formula & space group & system & method & remark & result \\
\hline
Co2Pt & Pnma & (100) surface, 5.1 Å film & DFT-LDA & doubtful: it includes the strain energy of another functional's geometry & specific surface energy 3.0 J/m2 \\
CrVO4-type thallium(III) phosphate & - & substitutional Cd on the Tl site (CdTl), 1 in 6 & SevenNet-l3i5 (machine-learned potential) & - & ΔE_sub -0.3 eV \\
Pb₄SnTe₅ (100) surface & #139 & 9.1 Å film & r²SCAN & - & IP 4.7 eV \\
LaY₄Se₅ (112̄0) surface & #166 & 6.1 Å film & r²SCAN & - & WF 2.6 eV \\
CaPdRuGe₂ & #119 & substitutional Pt on the Pd site (PtPd), 1 in 5 & BLYP & - & N(E) within ~0.4 eV of EF 0.412 states/eV per atom \\
Ba₂MgF₆ & #139 & - & HSE & - & unit cell dimension a 4.050 Å; cell length c 16.54 Å; D_calc 5.056 g/cm3; mean nearest-neighbor separation 2.246 Å; separation of the closest pair of atoms 1.928 Å \\
LaCrSe3 & Pnma & - & HSE & - & magnetic moment per atom 0.6 Bohr magnetons per atom \\
Mg₂ZrTi & - & slab cut parallel to the (110) plane, about 8 Å thick, with Li for the outermost Mg & r²SCAN & - & magnetic moment per atom 0.4 Bohr magnetons per atom \\
ScPd₆Sn₂ (101̄0) surface & #189 & 19.4 Å film & HSE & - & WF 4.7 eV \\
Cu₂InAlO₄ & #44 & substitutional Mg on the Al site (MgAl), 1 in 4 & r2SCAN+rVV10 & - & total spin moment ms of the cell 1 Bohr magnetons; maximum atom-resolved spin moment 0.138 Bohr magnetons \\
Li2MnSnSe4 & I-4 & - & r2SCAN+rVV10 & - & maximum atom-resolved spin moment 4.412 Bohr magnetons \\
pyrophyllite dehydroxylate (Al₂Si₄O₁₁) & - & 2D slab, 2 layers & r2SCAN+rVV10 & - & electron affinity χ 2.3 eV \\
Pt₂B & #194 & substitutional Pb on the Pt site (PbPt), 1 in 16 & WC & - & N(E) within ~0.4 eV of EF 0.413 states/eV per atom \\
AgCu₈In₃ & #156 & substitutional Sn on the In site (SnIn) (next to 3 Ag, 12 Cu and 1 In), 1 in 9 & r²SCAN & - & N(E) within ~0.4 eV of EF 0.285 states/eV per atom \\
Zr₆RuBi₂ & #157 & substitutional Hf on the Zr site (HfZr) (14-fold site), 1 in 18 & r²SCAN & - & ΔE_sub 0.1 eV \\
ScGa₂F₉ & #164 & - & PET-MAD-S 1.6 (machine-learned potential) & doubtful: the cell and its end members may not have kept one structure & ΔH_mix relative to ScF₃ (Pm3̄m) and GaF₃ (Pm3̄m) -2.474 meV atom⁻¹ \\